## Mn$_{2}$SeTe (Pmmn, no. 59), biaxially strained by +2% in the (001) plane
PBEsol+DMFT results
remark: not the ground state
largest lasting moment of a d shell in the paramagnet: 4.440 μB
largest instantaneous moment of a d shell: 4.485 μB